Simulation summary

substrate-free Hf0.5Zr0.5O2 film 6 cation layers thick, cut parallel to the (-111) plane of the monoclinic P21/c crystal, Hf and Zr in alternate planes, bare, 1 Mg on Hf sites and 1 O vacancy per 44 Å² cell, dopants in the outermost cation layer; PBEsol on r2SCAN+rVV10 geometries (remark: not checked against measurements); E_sol(Mg), rock-salt MgO consumed, monoclinic HfO2 released 0.266 eV per Mg; E_vac offset change vs. undoped film (dopant-side face − far face) -0.25 eV
substrate-free ZrO2 film with a thickness of 6 cation layers, cut parallel to the (100) plane of the polar Pca21 crystal, polarization along c, 1×2 supercell of 51 Å², unpassivated, 1 Mg on Zr sites plus 1 V_O, dopants in the central layers; r2SCAN+rVV10 (remark: not checked against measurements; the doped film is only metastable; includes a rearrangement of a face); E_sol(Mg), rock-salt MgO consumed, monoclinic ZrO2 released 1.634 eV per Mg; absolute change on doping in the vacuum-level difference between the two faces 0.17 eV